Computed values

amorphous SiO2 bearing 4.1 OH groups per square nanometer, Hf atom (in a molecule with no bond to the surface; bonded to 12 C) of intact adsorbed HfCp2Me2, coverage 0.69 per nm² by r2SCAN+rVV10 (remark: one small patch, and a learned potential made the glass; the surface is metastable, as it has a lower form) → Hf-C bond length (min) 2.24 Å, maximum Hf–C bond length 2.54 Å, height h above the top non-H atom of the adsorbate-free slab 0.8 Å